Computed values

Task: estimate the r2SCAN result for In2AsP in P4/mmm (3:3 superlattice).
Answer: bulk modulus 78 GPa

Q: What does PET-OMat-S (machine-learned potential) give for CrFePt6 in Pmma (2:2 superlattice)?
A: The bulk modulus is 183 GPa.

Q: What does SevenNet-0 (machine-learned potential) give for Y10CP in R-3m (1:1 superlattice)?
A: The bulk modulus is 49 GPa.

Task: estimate the PET-OMAD-S+D3(BJ) (machine-learned potential) result for BaSrCa4SeTe5 in Cm (1:1 superlattice).
Answer: bulk modulus 42 GPa

Q: What does EAM (force field) give for MgZrCo4 in F-43m?
A: The bulk modulus is 158 GPa.

Task: estimate the MACE-MPA-0 (machine-learned potential) result for LaNbVSi2C in P4/mmm (1 + 1 superlattice).
Answer: bulk modulus 142 GPa

Task: estimate the SevenNet-0 (machine-learned potential) result for LaScW2Fe2 in Pmna (2:2 superlattice) (remark: doubtful: it relaxed to a cell whose proportions differ from the given one's by over 8%).
Answer: bulk modulus 117 GPa

Q: What does PET-OMAD-S (machine-learned potential) give for Ca2CuZn4Ge3 in P-4m2?
A: The bulk modulus is 69 GPa.